Simulation summary

Within rev-vdW-DF2, TaF5 adsorbed on Si-terminated TaSi2(10-12) with 11.8 × 10¹⁴ atoms/cm² of predeposited Si (periodic surface cell of 1.53 square nanometres) is found to have a minimum bond length from adsorbed-species tantalum to surface silicon of 2.85 angstrom and a maximum Ta–F bond distance in the adsorbate of 1.92 angstrom.